First-principles data

Q: What does HISS give for C6H4F8N2O6 [P-1] (at 2 GPa)?
A: The calculated band-gap energy is 7.21 eV.

Task: estimate the optPBE-vdW result for Sn₃Ag₂Ni [#156].
Answer: formation energy from the elements 0.15 eV atom⁻¹